DFT results

CsSbS2 (space group P21/c, #14) by DFT (PBE) -> theoretical least direct gap 1.86 eV
Rb3Nb2AsSe11 (space group Cc, #9), r2SCAN+rVV10 optimized structure by G0W0@HSE06 -> theoretical least direct gap 2.63 eV
brucite Mg(OH)2 by hybrid DFT (HSE06) -> theoretical least direct gap 6.12 eV
ZnIn2Te4 (space group I-4, #82) by HSEsol -> theoretical least direct gap 1.71 eV [expt.: smallest direct gap = 1.87 eV (reflectivity)]